Calculated properties

Task: estimate the ωB97M-V/SMD//B3LYP-D4 result for the second intermediate in the aqueous cleavage of the Si-Si bond of SiH3-SiH3 (a cluster model of silicon) by water (4 further explicit waters, in pure water, associative path; at this point: with the bond broken and a new group on the center).
Answer: intrinsic atomic orbital charge on the central Si 1.01 e, intrinsic atomic orbital charge on the leaving Si -0.16 e and Si-O Wiberg bond order (new bond) 0.73

Q: What does HSE06 hybrid DFT give for Ni<sub>Zn</sub> in zinc monoxide (spin state with total moment 3 μB for defect charge +1 and 2 μB for defect charge 0) (remark: from an extrapolated curve; such barriers missed their lab check, and real ones can be far lower)?
A: The classical capture barrier from the configuration-coordinate curves (electron capture at charge +1) is 0.09 eV and the classical capture barrier from the configuration-coordinate curves (hole capture at charge 0) is 0.01 eV.

Q: What does rev-vdW-DF2 give for an ordered monolayer of the phosphonic acid C6H2F5O3P (R-PO(OH)2 → RPO3H* + ½ H2, R = pentafluorophenyl) on Pt(111) (clean surface) (2-molecule cell, 3.75 molecules/nm²) (remark: includes a rearrangement of the surface)?
A: The mean number of bonds to the surface is 2 per molecule and the mean bond length from the molecule's O to the surface's Pt is 2.22 Å.

Q: What does G0W0@ωB97X-D3(BJ)//ωB97X-D3(BJ) give for gaseous SeH(OEt) (name: ethoxohydridoselenium)?
A: The binding energy of occupied level 7 (counted from the highest, with levels of like energy grouped) is 14.6 eV and the binding energy of occupied level 8 (counted from the highest, with levels of like energy grouped) is 16.5 eV.